Simulation summary

Q: What does r²SCAN+rVV10 give for one Ne atom in ZrSiO₄ (amorphous) (most favorable site in one cell, center to nearest glass atom 2.82 Å before insertion, shortest contact after insertion 2.83 Å for Ne–O, no thermal motion) (remark: a learned potential made the glass)?
A: The Bader topological charge of Ne is -0.02 e, the largest shift in position of a host atom is 0.03 angstrom and the strain energy of the glass network is 0.00 eV.

Task: estimate the r²SCAN+rVV10 result for one Ne atom in Ta₂O₅ (amorphous) (at one cell's bottleneck, in a ring of 5 Ta and 5 O atoms, centred 1.5 Å from the nearest atom of the undisturbed glass, closest contact Ne to O 2.29 Å, at the transition state) (remark: a learned potential made the glass; the top is approximate, as no saddle converged).
Answer: Bader topological charge of Ne -0.05 e, largest shift in position of a host atom 0.90 angstrom and strain energy of the glass network 0.53 eV